First-principles data

Ga₄Ni₄Ca₃ (space group I-43m) | r²SCAN | formation energy -0.51 eV/atom
KLaHg2Cl8 (space group P-1) | r2SCAN+rVV10 | formation energy -1.68 eV/atom